Formula, Symmetry, System, Theory, Remark, Result
gold antimonide Au5Sb3, Pmm2, -, HSE03, doubtful, D(E) averaged from about 0.4 eV below to about 0.4 eV above E_F 0.294 states/eV per atom
Zr5Ti3N4, Pmm2, "neutral Ti-on-Zr antisite (site 3 of 4), 36-atom cell", DFT-HSE06, -, D(E) averaged from about 0.4 eV below to about 0.4 eV above E_F 0.391 states/eV per atom
iridium ruthenium oxide Ir3RuO8, R-3, -, DFT-r2SCAN, "doubtful: the average over energy may be far from the value at the Fermi level itself, and can even change the other way", D(E) averaged from about 0.4 eV below to about 0.4 eV above E_F 0.606 states/eV per atom
MoPt2, Cmcm, "neutral O interstitial, 36-atom cell", DFT-HSE06, -, D(E) averaged from about 0.4 eV below to about 0.4 eV above E_F 0.412 states/eV per atom
MgLa3Bi5, P63/mcm, "Pb substituting for Bi (8-fold site), 1 in 20", DFT-PBEsol, -, D(E) averaged from about 0.4 eV below to about 0.4 eV above E_F 0.565 states/eV per atom
calcium lanthanum aluminum nitride Ca2LaAlN, P2/m, "Zn substitutional on Al, 1-in-6 replacement", DFT-r2SCAN, -, D(E) averaged from about 0.4 eV below to about 0.4 eV above E_F 0.716 states/eV per atom
zirconium oxide Zr3O, R-3c, -, DFT-r2SCAN, -, D(E) averaged from about 0.4 eV below to about 0.4 eV above E_F 0.522 states/eV per atom
Sr-Pt-In compound SrPtIn, P31m, "Sn substitutional on In, 1-in-9 replacement", DFT-r2SCAN, -, D(E) averaged from about 0.4 eV below to about 0.4 eV above E_F 0.466 states/eV per atom
Ta-Ti compound Ta2Ti, P63/mmc, -, WC, -, D(E) averaged from about 0.4 eV below to about 0.4 eV above E_F 1.212 states/eV per atom
Pd-Au-In compound PdAu2In, P4/mmm, "Ni substitutional on Au, 1-in-16 replacement", HISS, -, D(E) averaged from about 0.4 eV below to about 0.4 eV above E_F 0.313 states/eV per atom
W3NbS6Se2, P3m1, -, GFN1-xTB (tight binding), -, D(E) averaged from about 0.4 eV below to about 0.4 eV above E_F 0.249 states/eV per atom
Co-Ni compound Co3Ni, P-6m2, "Fe substitutional on Co (next to 9 Co and 3 Ni), doped with 16.7% iron", WC, -, D(E) averaged from about 0.4 eV below to about 0.4 eV above E_F 1.054 states/eV per atom; spin polarisation in the vicinity of the Fermi level -44.04 %; total magnetic moment per cell 11.58 μ_B; largest single-site spin moment (m_max) 2.217 μ_B
Ge7Si4C3, R3m, -, DFT-r2SCAN, -, D(E) averaged from about 0.4 eV below to about 0.4 eV above E_F 0.072 states/eV per atom
Sc2AsSb, P4/mmm, "Bi substituting for As, 1 in 8", r2SCAN+rVV10, -, D(E) averaged from about 0.4 eV below to about 0.4 eV above E_F 0.149 states/eV per atom
Hf-Fe-Al compound HfFe4Al, F-43m, "Zr substitutional on Hf, 1-in-4 replacement", DFT-PBEsol, -, D(E) averaged from about 0.4 eV below to about 0.4 eV above E_F 0.799 states/eV per atom; spin polarisation in the vicinity of the Fermi level -0.39 %; total magnetic moment per cell 23.13 μ_B; largest single-site spin moment (m_max) 1.620 μ_B
Ti-Zn-Bi compound Ti6ZnBi, Pm-3, "In substitutional on Bi, 1-in-4 replacement", OFR2, -, D(E) averaged from about 0.4 eV below to about 0.4 eV above E_F 1.368 states/eV per atom